We ran r2SCAN+rVV10 on ScRh3(110) on Dy2O3(110) (remark: this method failed a lab check: work of separation) and found that its W_sep is 2.39 J/m2.
When Nb on top of c-BN(001) is calculated with DFT-r2SCAN, the interfacial energy per unit area (γ_int) is 3.17 J/m2.